Calculated properties

Crystal, Space group, Case, Functional, Density of states within about 0.2 eV of the Fermi level [states/eV per atom]
AlZnPdTi, F-43m, "(110) facet, 4.4 Å film", PBEsol, 1.123